Computed values

Compound, Space group, Case, Functional, Calculated bandgap [eV]
Pb2HfO4, "I4/mmm, No. 139", at 12 GPa, evGW0@PBEsol, 2.32